DFT results

ZrInSeS (R3m) by HSE06 -> calculated bandgap energy 0.0 eV
Hg3ZnS4 (R3m) by HISS -> calculated bandgap energy 1.2 eV
Tl3NbO4 (Imm2), at 2 GPa by r2SCAN -> calculated bandgap energy 2.6 eV
GaAl2PSb2 (P3m1), +3.6% biaxial strain in the (0001) plane, other dimensions held by PBEsol -> calculated bandgap energy 0.0 eV